Computed values

| crystal | space group | system | theory | remark | result |
|---|---|---|---|---|---|
| PbSn | F222 | -1% biaxial strain in the (100) plane | PBEsol | - | longest distance from Pb to its first shell of neighbours 3.232 Å; strain normal to the (100) plane 0.842 % |
| Pb$_2$SnTiO$_6$ | I4/m | - | PET-MAD-S 1.6 (machine-learned potential) | - | volume 12.8 Å³ per atom |
| GaB$_2$N$_2$P | P3m1 | at a pressure of 5 GPa | LDA | - | mean electron effective mass 0.40 electron masses |
| Ca$_2$ZnO$_2$Cl$_2$ | I4/mmm | - | LDA | doubtful: it includes the strain energy of another functional's geometry | formation energy -2.53 eV per atom |